{"formula": "single Fe adatom on freestanding graphene with a four-atom hole (one C and its three neighbours) passivated by one H per rim atom (6 rim atoms)", "case": "where it lands", "xc": "r²SCAN+rVV10", "remark": "the spin state depends on the k-mesh", "Hirshfeld moment of Fe [μB]": 2.81, "net spin moment [μB]": 2}
{"formula": "Fe single atom on a free-standing 1H-TaS2 monolayer with a single O-for-S substitution in the top S layer", "case": "where it lands from above", "xc": "rev-vdW-DF2", "remark": "the spin state depends on the k-mesh", "Hirshfeld moment of Fe [μB]": 2.94, "net spin moment [μB]": 4.67}
{"formula": "lone iron atom on a free-standing one-layer 1T-HfSe2 membrane with two Se vacancies, one in each face and as near each other as possible", "case": "at the transition state for passing through", "xc": "r²SCAN+rVV10", "remark": "the spin state depends on the k-mesh", "Hirshfeld moment of Fe [μB]": 2.91, "net spin moment [μB]": 2}
{"formula": "isolated Fe atom on a suspended pristine InSe monolayer", "case": "where it lands", "xc": "r²SCAN+rVV10", "remark": "the spin state depends on the k-mesh", "Hirshfeld moment of Fe [μB]": 2.93, "net spin moment [μB]": 4}